DFT results

compound & space group & case & method & remark & E$_{surf}$ [J/m2] & observed \\
\hline
Tl$_6$Te$_3$S(111) & P2$_1$/c & - & r²SCAN & - & 0.1 & - \\
Ga7Al24AsN32 & Cm & (100) surface & r²SCAN & - & 1.9 & - \\
La$_{16}$SnSi$_{11}$(211) & P$\bar{4}$ & - & r²SCAN & - & 1.0 & - \\
barium metatantalate(201) & Pmma & - & r²SCAN & may be polar & 1.1 & - \\
RhAuBe2 & Fm-3m & (210) surface & r²SCAN & - & 1.8 & - \\
MgHfCo$_4$(111) & F$\bar{4}$3m & - & r²SCAN & - & 2.2 & - \\
Ti4SnO10 & P-1 & (111) surface & r²SCAN & - & 0.9 & - \\
Ba$_2$InGaO$_5$(121) & Imma & - & r²SCAN & - & 1.1 & - \\
SrZrO3 & Pnma & (101) surface & r2SCAN+rVV10 & - & 1.4 & - \\
GaGe2Bi & I-42d & (100) surface & r2SCAN+rVV10 & - & 0.7 & - \\
LuAP perovskite(120) & - & - & r²SCAN & - & 1.9 & - \\
Ca3Ni4Ge4 & I-43m & (100) surface, no spin & r²SCAN & - & 1.2 & - \\
Be$_8$PbSn$_7$As$_{12}$P$_4$(001) & P1 & - & r²SCAN & perhaps lowered by a distortion & 0.9 & - \\
Mn5O8 & C2/m & (201) surface & r²SCAN & perhaps lowered by a distortion & 1.1 & - \\
YRh$_3$In$_2$(10$\bar{1}$4) & P$\bar{3}$m1 & - & r²SCAN & - & 1.3 & - \\
A15 chromium metal(221) & - & no spin & r²SCAN & - & 3.9 & Cr (bcc, Im-3m): mean surface energy = 2.2 J/m² \\
pyrochlore Y$_2$Mn$_2$O$_7$(111) & - & - & r2SCAN+U+rVV10 & may be polar & 1.7 & - \\
barium calcium niobate(01$\bar{1}$2) & P$\bar{3}$m1 & - & r²SCAN & may be polar & 1.3 & - \\
Mn$_3$Al$_5$(001) & I4/mmm & - & r²SCAN & - & 1.6 & - \\
CuGeSiP3 & Cm & (11-1) surface & r2SCAN+rVV10 & - & 1.0 & - \\
Ba$_8$La$_{15}$CrO$_{32}$(02$\bar{2}$1) & R$\bar{3}$m & - & r²SCAN & - & 0.9 & - \\
Nb$_5$Ge$_3$B(0001) & P6$_3$/mcm & - & r²SCAN & - & 2.1 & - \\
RbBaAg2Te4 & I4mm & (101) surface & r²SCAN & perhaps lowered by a distortion & 0.3 & - \\
CaSbS$_2$Br(100) & Pnma & - & r2SCAN+rVV10 & - & 0.4 & - \\